Computed values

DFT (r2SCAN) run on Mn3Co8Si5 (Pm-3m), dilute Be solute finished: E_sol(Be_Si) = -0.67 eV, heat of solution of beryllium on the silicon sublattice at the solubility limit = 0.35 eV, Be_Si defect relaxation volume ΔV_rel = -4.5 Å^3